Computed values

| formula | experiment | method | E_f [eV atom⁻¹] |
|---|---|---|---|
| B2O3-I | formation enthalpy = -1272 kJ/mol (hexagonal) | DFT-r2SCAN | -2.57 |